Computed values

Compound & Symmetry & System & Theory & Average volume per atom [Å³ per atom] \\
\hline
Ag2 Al2 S3 Te1 & C2, #5 & - & LDA & 22 \\
O3 Sr1 Zn2 & Immm, #71 & biaxially strained by -1.5% in the (001) plane & vdW-DF2 & 13 \\